Calculated properties

crystal; space group; system; functional; vacuum work function [eV]
Ni₃In₂Bi₂(001); C2/m; 5.2-Å-thick slab; GGA-PBE; 4.08